DFT results

[r²SCAN+rVV10] bare a-InGaZnO4, Cl atom (bonded to Ga of the surface) of reacted SiHCl3 (split into Cl2HSi (on O and Zn) and Cl (on Ga)), coverage 0.86 per nm² (remark: one small patch, and a learned potential made the glass; other products may be lower): bond length between adsorbate Cl and surface Ga = 2.14 angstrom, vertical position with respect to the top non-H surface atom prior to adsorption = 0.7 angstrom